Calculated properties

[r2SCAN meta-GGA] cubic Zr3Pt intermetallic (space group Pm-3n): formation enthalpy = -0.60 eV atom⁻¹
[r2SCAN meta-GGA] cubic Sr3AsCl3 (space group Pm-3m): incompressibility = 35 GPa
[HSEsol] tetragonal KInS2 (potassium indium sulfide) (space group I-42d): formation enthalpy = -1.04 eV atom⁻¹
[r2SCAN+rVV10] monoclinic GeH3AsO6 (space group Pc): V/N = 7.7 Å^3/atom
[HSE06 hybrid DFT] orthorhombic CsTlSnSe3 (cesium thallium tin selenide) (space group Cmc2_1): calculated lowest direct bandgap = 0.89 eV
[r2SCAN meta-GGA] tetragonal Mn12Ge4N3 (space group P4/m): calculated E_gap = 0.00 eV
[r2SCAN+rVV10] cubic antiperovskite Ba3SnN: density = 5.44 g/cc, crystal binding energy relative to isolated atoms = 3.71 eV atom⁻¹, electronic density of states at the Fermi level N(E_F) = 1.19 per eV per atom
[r2SCAN meta-GGA] KIn2F7 (space group Cmmm): calculated E_gap = 4.47 eV
[HSE06 hybrid DFT] monoclinic neodymium dihydroxychloride (Nd(OH)2Cl) (space group P2_1/m) (remark: 4f levels left out): calculated lowest direct bandgap = 6.46 eV
[PBEsol, quasi-harmonic to first order] monoclinic Ag3F2 (silver fluoride) (space group C2/m): average linear thermal expansion coefficient at 300 K (PBEsol) = 16.0 ×10⁻⁶ K⁻¹, average linear thermal expansion coefficient from 300 to 1000 K calculated with PBEsol = 16.9 ×10⁻⁶ K⁻¹, thermodynamic Gruneisen parameter γ_th from PBEsol at T = 300 K = 1.33
[DFT (PBE)] CsCl-type GdMg: modulus of rigidity (G) = 20 GPa, modulus of elasticity = 51 GPa
[r2SCAN meta-GGA] triclinic AgZnF5 (silver zinc fluoride) (space group P-1): density = 4.65 g/cc, crystal binding energy relative to isolated atoms = 3.02 eV atom⁻¹
[DFT (PBE)] triclinic Sc2Zr5O13 (scandium zirconium oxide) (space group P1): V/N = 11.7 Å^3/atom
[HSE06 hybrid DFT] monoclinic B3AsO6 (space group C2): calculated lowest direct bandgap = 6.47 eV
[r2SCAN meta-GGA] hexagonal SrNi2 intermetallic (space group P6_3/mmc): maximum on-site magnetic moment = 0.45 Bohr magnetons, magnetization = 0.11 T, absolute DOS spin polarization at E_F = 42 %, energy change from FM to the most stable non-FM ordering = 3 meV per magnetic atom
[HSE06 hybrid DFT] BaSrTe4 (space group I422): calculated lowest direct bandgap = 1.97 eV
[r2SCAN+rVV10] trigonal Pb2Bi2S5 (lead bismuth sulfide) (space group P-3m1): magnetic moment = 0.00 μB per atom
[DD-r2SCANH with spin-orbit coupling] orthorhombic BaLu2O4 (barium lutetium oxide) (space group Pnma): DD-r²SCANH E_g(min. direct) − E_g(fundamental) = 0.00 eV
[r2SCAN meta-GGA] monoclinic cesium trichlorocuprate(II) (CsCuCl3) (space group C2/c): formation enthalpy = -1.41 eV atom⁻¹
[r2SCAN+U] monoclinic AgMnFeO4 (silver manganese iron oxide) (space group P2/m): density = 5.11 g/cc, decomposition energy ΔE_d (compound minus competing phases) = 46 meV per atom
[r2SCAN linear response, Monte Carlo] tetragonal LiFeS2 (lithium iron sulfide) (space group I-42d): Néel temperature from linear-response theory = 986 K
[r2SCAN meta-GGA] monoclinic thallium cyanamide (Tl2CN2) (space group C2/m): formation enthalpy = 0.07 eV atom⁻¹
[r2SCAN meta-GGA] monoclinic Si2P2Se (space group Cc): magnetic moment = 0.00 μB per atom
[DFT (PBE)] YFeCo (space group P4/nmm): formation enthalpy = -0.08 eV atom⁻¹